r2SCAN+rVV10 run on Nb(110) bearing 7.3 terrace F per nm², etch step *NbF3 + *F → NbF4(g) (the Nb is an adatom, and takes F from the terrace), surface area of 1.23 nm² per cell (remark: not checked against measurements; the saddle may be that of another motion) finished: activation barrier = 0.39 eV, reverse barrier (from the adsorbed products) = 0.44 eV
ωB97M-V//r2SCAN+rVV10 run on amorphous MoO3 with 4.1 OH per nm² (a model of molybdenum's native oxide), MoO2Cl2 adsorbed on a full inhibitor layer of (dimethylamino)trimethylsilane (bound by SiMe3(NMe2) + H* → SiC3H9* + C2H7N; 2.7 per nm²), less one molecule per cell,, 1.46 nm² cell (remark: not checked against measurements; one patch of a glass that a learned potential made) finished: molecular adsorption energy (negative if bound) = -0.96 eV
B2GP-PLYP-D3(BJ)//ωB97X-D3(BJ) run on gas-phase dissociative ionization e⁻ + Si(nPr)Cl → SiCl⁺ + nPr + 2 e⁻ (remark: not checked against measurements) finished: thermochemical threshold energy at 0 K = 10.18 eV
HISS run on monoclinic HfO2 in P21/c, interstitial H, net spin 0 μB at charge +1 and 1 μB at charge 0, in a metastable form at charge 0 (remark: one charge is never the lowest (negative U)) finished: mass-weighted displacement ΔQ between the charge states (+1/0) = 2.44 amu^½ Å, largest displacement of an atom between the charge states (+1/0) = 0.20 Å
r2SCAN meta-GGA run on H at the Σ13 (510)[001] STGB in bcc Mo, most favorable interstitial site, 1 solute per 0.76 nm² of boundary (remark: this method missed its lab check) finished: segregation energy from an interstitial site in bulk Mo (negative if bound) = -1.00 eV
transition-state theory on HSE06-D3(BJ)//r2SCAN+rVV10 run on amorphous Si3N4 film surface with NH2 and NH site densities of 4.3 and 4.3 nm⁻², respectively, reaction [C4H10O3Si]H* + HfCp(NMe2)3 → [C4H10O3Si]Hf(C5H5)(NMe2)2* + HNMe2 (HfCp(NMe2)3 = (cyclopentadienyl)tris(dimethylamido)hafnium) at a full inhibitor layer of butyltrihydroxysilane (bound by Si(nBu)(OH)3 + NH2* → SiC4H11O3* + NH3; 3.4 per nm²), less one molecule per cell,, 1.16 nm² slab cell, gas phase at 10 Pa (remark: not checked against measurements; its edge-sharing tetrahedra may be unusually reactive; one patch of a glass that a learned potential made; the reference layer relaxed to a lower form; the slab has a lower form; with estimated vibrations) finished: Arrhenius activation energy of the reaction from the adsorbed state (250 °C) = 0.05 eV, log10 of the rate constant of the reaction from the adsorbed state in s⁻¹ (250 °C) = 10.7, log10 of the reverse rate constant in s⁻¹ (250 °C) = 8.2, log10 of the reaction probability per collision (250 °C) = 0.0
ωB97M-V/C-PCM//B3LYP-D4 with no outer waters run on reaction [Cu(H2O)4]⁺ + C7H5N2⁻ ⇌ [Cu(C7H6N2)(OH)] + 3 H2O in aqueous solution, ligand, in any protonation state: benzimidazole (remark: the same calculation in ωB97M-V/SMD missed its lab check) finished: log10 of the binding constant at 25 °C = 16.2
r2SCAN+rVV10 run on clean GaN(0001)-(2×2) surface with Ga adatoms, reaction SiH4(g) → SiH3* + H* (dissociative adsorption; SiH3 goes to the Ga adatom and H to the Ga rest atom) at an adatom and the nearest rest atom (bare Ga and bare Ga), A = 1.05 nm² per surface cell (remark: other bonds change too) finished: zero-point correction to the activation barrier (from the adsorbed state) = -0.03 eV, zero-point correction to the transition-state energy (relative to the separated reactants) = 0.01 eV
PBEsol + Boltzmann transport with electron-phonon scattering run on β1-V2H, short axis b, intermediate axis a, long axis c (remark: the same calculation in r2SCAN missed its lab check on Hall coefficients for a constant mean free path; the lattice has imaginary phonons at 295 K in one or more functionals) finished: ordinary weak-field Hall coefficient at 295 K (negative if electron-like) (averaged over directions) = 1.55 ×10⁻¹⁰ m³/C, phonon-limited Hall mobility at 295 K (from the means over directions) = 8.2 cm²/(V s)
DFT-LDA run on perovskite SrTiO3 with 1 Y and 1 Nb both substituting for Ti per 4 formula units, minimum-energy configuration among those sampled, fully optimized, P1 symmetry, a ≤ b ≤ c in pseudocubic notation (remark: not checked against measurements; the cell is polar, so this may be a frozen ferroelectric's response; omits the quantum motion that keeps real SrTiO3 non-polar; includes local shifts around the defects) finished: ionic polarization from formal charges = 20.1 μC/cm²
transition-state theory on ωB97M-V//r2SCAN+rVV10 run on hydroxylated m-ZrO2(-111) with 4.5 bridging OH/nm², reaction O-H* + Ru(tmm)(CO)3 → O-Ru(CO)3(tmm·H)* (Ru(tmm)(CO)3 = tricarbonyl(trimethylenemethane)ruthenium) at a full inhibitor layer of butanethiol (bound by BuSH + OH* → C4H9S* + H2O; 3.0 per nm²), less one molecule per cell,, 1.33 nm² slab cell, gas phase at 10 Pa (remark: not checked against measurements; an unconfirmed saddle; other bonds change too; the product can fall back, so it assumes a further step that takes 1 s; with estimated vibrations) finished: log10 of the net rate per site in s⁻¹, ignoring competing reactions (150 °C) = -9.6, log10 of the net rate per site in s⁻¹, ignoring competing reactions (250 °C) = -10.4, log10 of the net rate per site in s⁻¹, ignoring competing reactions (350 °C) = -10.9
r2SCAN+rVV10//rev-vdW-DF2 run on CH3CH(C)NCHCNC adsorbed on Ni(111) (remark: the same calculation in rev-vdW-DF2 missed its lab check) finished: formation energy (against CH4(g), NH3(g) and H2(g)) = 9.26 eV